{"compound": "otherwise H-covered Si(001)-2×1, with its top layer of Ge", "system": "reaction GeH2C4H9* → GeH3* + CH2C(CH3)2(g) (β-hydride elimination; the group's β H atom goes to the Ge atom that bore the alkyl) at the two atoms of one dimer (Ge-GeH2C4H9 and Ge-H), 2.36 nm² cell", "method": "rev-vdW-DF2//r²SCAN+rVV10", "remark": "not checked against measurements", "energy of reaction including desorption of the gaseous product [eV]": 1.13, "reaction energy with the products still adsorbed [eV]": 0.94, "ΔE for desorption of the volatile product [eV]": 0.19}
{"compound": "Sb2 supported on 4H-SiC(0001) with one H bonded to every surface Si atom", "system": "lowest-energy isomer identified, without surface reaction", "method": "r²SCAN+rVV10", "remark": "this method missed its lab check", "E_bind per atom, free-atom reference (positive = stable) [eV]": 1.52}
{"compound": "C", "space_group": "Fd-3m", "system": "interstitial H at the 30° Shockley partial, Burgers vector 1/6⟨112⟩, line along ⟨110⟩, glide plane (111), core structure: glide set, with its core atoms paired along the line, one defect per 10.1 Å of line", "method": "r²SCAN", "remark": "not checked against measurements", "(+1/0) transition level above the bulk valence band maximum for the defect at the dislocation core [eV]": 0.41, "(0/-1) transition level above the bulk valence band maximum for the defect at the dislocation core [eV]": 2.66, "charge transition level ε(+1/0) in the bulk, relative to the VBM [eV]": 1.00, "charge transition level ε(0/-1) in the bulk, relative to the VBM [eV]": 3.39}
{"compound": "ZrSi2", "space_group": "Cmcm", "system": "randomly placed interstitial N atoms, 5.9 defects per 100 lattice sites", "method": "GGA-PBEsol", "remark": "the interstitials may not be on their most stable site", "r.m.s. atomic displacement √⟨u²⟩ relative to the lattice sites [Å]": 0.08, "greatest principal strain in any simulation cell with respect to the perfect crystal of equal volume, uncertain by ≤2 points [%]": 2.2, "average interstitial–Si coordination number": 2, "average interstitial–Zr coordination number": 2.1}
{"compound": "baddeleyite (ZrO2)", "system": "Mo atom occupying a Zr lattice site (MoZr), charge -1, spin 3/2, about C1 symmetry, nucleus: O with 2 Zr at 2.04 to 2.12 Å and 1 Mo at 2.12 Å, 2.12 Å from the atom with the most spin", "method": "r²SCAN on HSE06 geometries", "remark": "in a test radical the isotropic part was over 25% off the all-electron value", "isotropic ¹⁷O HFCC [MHz]": -0.51, "uniaxial hyperfine constant b of the oxygen-17 nucleus (A∥ = a + 2b) [MHz]": 1.07}
{"compound": "NiAl", "space_group": "Pm-3m", "system": "I trapped at a vacancy of Ni, I next to 8 Al and 6 Ni, including the vacancy's formation, I taken from HI with release of H2, removed Ni referred to the pure element", "method": "r²SCAN", "remark": "not checked against measurements", "heat of solution without zero-point correction [eV]": 6.94, "solution energy E_sol including zero-point energy [eV]": 6.96}
{"compound": "monoclinic HfO2(001) hydroxylated to 7.6 bridged OH groups/nm²", "system": "surface Hf atom (bonded to 6 O, and to O of the adsorbate; 1.1 Å below the adsorbate-free surface's top heavy atom; one of 2 alike) beside intact adsorbed CO2, adsorbate coverage of 0.95 per nm²", "method": "HSE06 ΔSCF on r²SCAN+rVV10 geometries", "remark": "its lab check passed, but had no case like this; a bond of the surface opens; less sure for a transition metal in a compound", "Hf 4f7/2 relative binding energy (substrate line set to zero) [eV]": 0.24}
{"compound": "aqueous Si–Si bond cleavage in SiH(SiH3)F-SiH3 (a cluster model of silicon) by H2O with the assistance of NH3", "system": "associative pathway, 3 additional explicit waters, etchant concentration 1 mol/L", "method": "ωB97M-V/SMD//B3LYP-D4", "remark": "this method missed its lab check", "largest free energy barrier at 25 °C measured from the reactants or any preceding minimum [kJ mol⁻¹]": 47.6, "log10 k (Eyring, per bond, k in s⁻¹, 25 °C, 1 M etchant)": 4.5, "log_10 of the per-bond second-order Eyring rate constant (M⁻¹ s⁻¹) at 25 °C in the dilute limit": 4.5}
{"compound": "IrO2", "space_group": "P4_2/mnm", "system": "B interstitial migration, B at the maximum of the energy profile for [001] diffusion, neighboring 4 O", "method": "r²SCAN", "shortest B-O interatomic distance [Å]": 1.40, "distance from B to the nearest ideal O lattice site [Å]": 1.63, "site-to-site distance d for the B jump [Å]": 0.93}
{"compound": "Ta5N6", "space_group": "P6_3/mcm", "system": "Zr interstitial migration", "method": "r²SCAN", "Q_Bader(Zr), lowest-energy state [e]": 2.25, "local magnetic moment on Zr in the most stable configuration [μB]": 0, "relaxation volume Ω_rel of the lowest-energy state [Å^3]": 11.5, "nearest zirconium-nitrogen separation in the lowest-energy state [Å]": 2.12}
{"compound": "fluorinated α-Al2O3(0001) with 15.3 bridging F per nm²", "system": "recoil ejection of F from the surface, velocity given to the outermost F atom at 25° from the outward normal, random unshadowed azimuth, F-Al bonds to the surface: 2, 1.37 nm² cell, T = 0 K", "method": "r²SCAN", "remark": "not checked against measurements", "vertical dissociation energy for removing a neutral fluorine atom at fixed geometry [eV]": 7.85}
{"compound": "Mg-Ti co-doped wurtzite GaN with 16.7% Mg and 16.7% Ti on the cation sites", "system": "(0001) film under -2% biaxial strain, one quasirandom Ga32Mg8Ti8N48 supercell, lowest of the unconstrained polarization-reversal paths found, 48 f.u. reversed", "method": "HSE06 on r²SCAN+rVV10 geometries", "calculated band gap (at the transition state) [eV]": 2.86}
{"compound": "one W adatom at the triangular-microfaceted B step of the Ag(111) surface", "method": "r²SCAN+rVV10", "remark": "the adatom is metastable, as it's lower once it enters or rearranges the surface", "energy change for attachment to the step from the lower terrace, relative to the terrace site [eV]": -0.868}
{"compound": "gaseous Pt(C2Me2)(CO)2", "system": "name: (2-butyne)dicarbonylplatinum", "method": "ωB97X-D3(BJ)", "shortest central atom–ligand distance d(Pt–C) [Å]": 1.939, "maximum centre-to-ligand Pt–C distance [Å]": 2.045, "θ(C–Pt–C) [degrees]": 103, "smallest C-Pt-C2Me2 angle [degrees]": 128, "largest C-Pt-C2Me2 angle [degrees]": 129}
{"compound": "polar orthorhombic (Pca21) ZrO2 with Ga on 12.5% of the cation sites and compensating vacancies on 3.12% of the O sites", "system": "Zr28Ga4O62 SQS supercell, one configuration, matched to the polar phase's (001) plane at +2% biaxial strain, own lowest-energy orientation", "method": "HSE06 on r²SCAN+rVV10 geometries", "remark": "not checked against measurements; the best-oriented polar phase is strongly distorted", "excess energy over the monoclinic thin film [meV per formula unit]": 34.7}
{"compound": "Ba-substituted perovskite SrTiO3 (4 Ba on Sr sites per 8 formula units)", "system": "one quasi-random cell, (111) film at -2% biaxial strain, space group C2/c, pseudocubic axes a ≤ b ≤ c", "method": "LDA", "remark": "the same calculation in r2SCAN+rVV10 missed its lab check; functionals disagree on whether it's polar; for one orientation of the dopants; its symmetry isn't settled; r2SCAN+rVV10 missed a lab check of how strain shifts anatase's soft mode; omits the quantum motion that keeps real SrTiO3 non-polar", "soft-mode frequency ωs in the a direction [cm⁻¹]": 10, "ω_soft (E ∥ b) [cm⁻¹]": 10, "ω_soft (E ∥ c) [cm⁻¹]": 10, "ratio of the soft-mode dielectric strength to the ionic permittivity along a": 0.97, "soft-mode fraction of the ionic dielectric constant along b": 0.97, "relative weight of the soft mode in the phonon part of the permittivity (E ∥ c)": 0.96}
{"compound": "cyclo[CCHCHCHCH] adsorbed on Al/Ir-terminated IrAl(110) precovered with 4.9 AlCl per nm²", "system": "slab cell with a surface area of 1.02 nm²", "method": "rev-vdW-DF2", "remark": "the layer rearranges into a higher form than its reference, and a lower one may exist", "shortest interfacial C–Ir bond, adsorbate C to surface Ir [Å]": 2.14, "shortest interfacial C–Al bond, adsorbate C to surface Al [Å]": 2.29, "longest carbon-carbon bond length in the adsorbate [Å]": 1.50, "maximum C–H bond distance in the adsorbate [Å]": 1.10}
{"compound": "gaseous Ru(CH3CH2O)F4", "method": "ωB97M-V//ωB97X-D3(BJ)", "lowest-energy spin multiplicity": 4}
{"compound": "CH2C(CH2)N adsorbed on the Hf/N-terminated HfN(100) surface", "method": "rev-vdW-DF2", "shortest interfacial C–Hf bond, adsorbate C to surface Hf [Å]": 2.44, "shortest interfacial N–Hf bond, adsorbate N to surface Hf [Å]": 2.24, "C–H bond length in the adsorbate [Å]": 1.10, "C-C bond length of the adsorbed species [Å]": 1.46, "C–N bond length in the adsorbate [Å]": 1.35}
{"compound": "a-InGaZnO (In:Ga:Zn = 2:3:1)", "system": "O atom (bonded to 2 In and 1 Ga; 3.97 Å from the defect) at an O vacancy (charge 0; the missing O was bonded to 2 In and 2 Ga; nearest metals In at 1.9 Å, Ga at 1.9 Å, Ga at 2.4 Å, In at 2.4 Å and In at 3.6 Å)", "method": "r²SCAN", "remark": "not checked against measurements; a learned potential made the glass; with the core hole its sign may differ", "O 1s binding energy shift without final-state effects, relative to the O average in the defect-free film [eV]": 0.14, "initial-state chemical shift of the O 1s XPS binding energy from the same atom's defect-free value [eV]": 0.11}
{"compound": "polar orthorhombic (Pca21) ZrO2 with La on 6.25% of the cation sites and compensating vacancies on 1.56% of the O sites", "system": "(111) film under +1% biaxial strain, one quasirandom Zr30La2O63 supercell, lowest of the unconstrained polarization-reversal paths found, 32 f.u. reversed", "method": "LDA", "remark": "not checked against measurements", "barrier height for polarization switching [meV per formula unit]": 33.9}
{"compound": "Ti(CH3)2Cp2 adsorbed on Si-terminated C54-TiSi2(111) precovered with 3.9 N(CH3)2 per nm²", "system": "1.82 nm² cell", "method": "RPBE//rev-vdW-DF2", "remark": "the same calculation in rev-vdW-DF2 missed its lab check on clean surfaces; the search may have missed a lower arrangement of the layer", "ΔE_ads (negative for stable adsorption) [eV]": 0.33, "change in adsorbate binding energy from the clean surface (positive = weakened, negative = strengthened) [eV]": -0.04}
{"compound": "otherwise clean InP(111)A-2x2", "system": "reaction Cl* + H* → HCl(g) (recombinative desorption) at two bonded surface atoms (In-Cl and P-H), in-plane supercell area 1.80 nm²", "method": "r²SCAN+rVV10", "transition-state interatomic distance of the Cl–H bond made in the reaction [Å]": 1.55, "TS bond length of the P–H bond that is cleaved [Å]": 1.74, "TS bond length of the In–Cl bond that is cleaved [Å]": 2.77, "lower limit of the transition-state imaginary frequency [cm⁻¹]": 450}
{"compound": "2H-WSe2", "space_group": "P6_3/mmc", "system": "Mo-P pair (MoW–PSe), 2H polytype, at the measured lattice, charge -1, Cs symmetry, local vibrational mode: the 3rd highest of 4", "method": "r²SCAN", "harmonic vibrational frequency [cm⁻¹]": 343}
{"compound": "clean (0001) surface of cobalt", "system": "surface Co atom (bonded to 9 Co, and to 2 C of the adsorbate; 0.2 Å above the adsorbate-free surface's top heavy atom; one of 2 alike) beside intact adsorbed benzotriazole, adsorbate coverage of 1.19 per nm²", "method": "r²SCAN on r²SCAN+rVV10 geometries", "net Bader charge of the cobalt atom in the ground state [e]": 0.09, "Bader atomic charge q(Co) in the core-hole final state, hole charge counted [e]": 0.00, "local spin magnetic moment on Co in the ground state [μB]": 1.61, "Co local magnetic moment (spin part, with core hole) [μB]": 0.38, "initial-state ΔBE(Co 2p3/2) range across like atoms (max − min) [eV]": 0.09}
{"compound": "a-InGaZnO (In:Ga:Zn = 2:1:1)", "system": "In atom (bonded to 7 O; 3.75 Å from the defect) at an O vacancy holding one H (charge -1; as H on metal; the missing O was bonded to 3 In and 1 Zn; nearest metals Zn at 1.7 Å, In at 1.9 Å, In at 2.0 Å, In at 2.4 Å and Ga at 3.7 Å)", "method": "r²SCAN", "remark": "such values missed their lab check, which had only other elements; a learned potential made the glass; it may ionize in a larger cell; metals trap two of the electrons, and in HSE06 such forms are almost never as stable as charge +1", "¹¹⁵In quadrupolar coupling constant C_Q [MHz]": -121, "quadrupolar asymmetry parameter ηQ": 0.28}
{"compound": "vacuum-separated Hf0.5Zr0.5O2 (001) slab containing 6 cation planes and constructed from the non-centrosymmetric orthorhombic structure (space group Pca2_1)", "system": "polar axis c, Hf and Zr in alternating planes, 1×2 cell, with 2 OH⁻ on the positive face and 2 H⁺ on the negative face, doped with 2 Sm for Hf and 1 O vacancy per 53 Å² cell, dopants in the outermost cation layer at the negative face", "method": "LDA on r²SCAN+rVV10 geometries", "remark": "not checked against measurements; includes a lasting rearrangement of the host; sensitive to the arrangement of H", "E_vac offset change vs. undoped film (P+ face minus P− face) [eV]": -0.73}
{"compound": "the aqueous cleavage of the Ge-Si bond of Ge(SiH3)(OH)2-SiH3 (a cluster model of SiGe) by water", "system": "2 further explicit waters, in pure water, direct path with no adduct", "method": "PBE0-D3(BJ)/SMD//B3LYP-D4", "remark": "this method missed its lab check", "free energy of the pre-reaction complex with respect to the isolated reactants at 25 °C [kJ mol⁻¹]": 11.2, "free energy of TS1 (forming Ge-O, breaking Ge-Si) relative to isolated reactants at 25 °C [kJ mol⁻¹]": 158.4, "intermediate free energy referenced to the free reactants (bond broken, entering group bonded to the centre, 25 °C) [kJ mol⁻¹]": 151.5, "G_rel of the product complex (25 °C, reference: infinitely separated reactants) [kJ mol⁻¹]": 0.3}
{"compound": "second transition state in the aqueous cleavage of the Si-O bond of Si(C(CH3)3)(OH)2-OSiH3 (a cluster model of a low-k film or a silane's monolayer) by water", "system": "3 further explicit waters, in pure water, associative path; at this point: Si-O breaks and H transfer", "method": "B3LYP-D4/C-PCM", "Si(central)–O(leaving) bond length [Å]": 1.885, "modulus of the imaginary frequency ωi [cm⁻¹]": 184}
{"compound": "gaseous MnCp(CO)2(CNMe)", "system": "name: dicarbonyl(cyclopentadienyl)(methyl isocyanide)manganese", "method": "binary-encounter-Bethe (BEB) theory on Hartree-Fock orbitals with an ωB97M-V threshold", "remark": "not checked against measurements; its ionization threshold is unsure", "maximum total electron-impact ionization cross section [Å²]": 25.2, "electron energy E_max at peak ionization cross section [eV]": 86}
{"compound": "H* on Al-terminated Al3Ti(110) with N(CH3)2* preadsorbed at a coverage of 3.6 nm⁻²", "system": "slab cell with a surface area of 1.4 nm²", "method": "rev-vdW-DF2", "remark": "this method missed its lab check on clean surfaces", "formation energy referenced to gas-phase H2 [eV]": -0.39, "change in adsorbate binding energy from the clean surface (positive = weakened, negative = strengthened) [eV]": -0.24}
{"compound": "Sb-site-doped InSb (F-43m) with 9.0×10²⁰ C atoms per cm³ (6.25% of that sublattice)", "system": "periodic dopant array, charge state q = 0, cell fixed to the undoped r2SCAN+rVV10 lattice, no SOC", "method": "r²SCAN", "remark": "the same calculation in HSE06 missed its lab check; the doped cell's gap is inverted", "doping-induced increase in optical bandgap [eV]": 0.229}